Computed values

1. AsSc₄Se₃Te (P-1, No. 2), P-1 ordering, 44% unlike pairs: PET-OMAD-S (machine-learned potential) bulk modulus K 60 GPa